compound  symmetry  functional  remark  E_f [eV per atom]
NiRhAl4  P3m1, No. 156  DFT (PBEsol)  -  -0.39
Pb2Cd2ZnSe5  Cm, No. 8  OFR2  doubtful: it includes the strain energy of another functional's geometry  -0.55
HfSbS4  C2/m, No. 12  MACE-MPA-0 (machine-learned potential)  doubtful: it includes the strain energy of another functional's geometry  -0.83
MoRu2Ni  P4/mmm  MACE-MPA-0 (machine-learned potential)  -  0.00
InGeTe2  Fd-3m, No. 227  PET-MAD-S 1.6 (machine-learned potential)  -  -0.20
Ti2ZnGa3  Cmmm  DFT (LDA)  doubtful: it includes the strain energy of another functional's geometry  -0.48
Sc4TiCd5  P4/mmm, No. 123  MACE-MPA-0 (machine-learned potential)  -  -0.21
YPd5Ge2  Immm, No. 71  DFT (r2SCAN)  doubtful: it includes the strain energy of another functional's geometry  -0.68
AuAgSn4  I-4m2, No. 119  DFT (PBEsol)  -  -0.02
Sc5In3  Cmmm, No. 65  DFT (PBEsol)  -  -0.39
NaCuZrS3  Cmcm, No. 63  DFT (r2SCAN)  -  -1.43
GaBiO4  Cmmm  TPSS  -  -1.26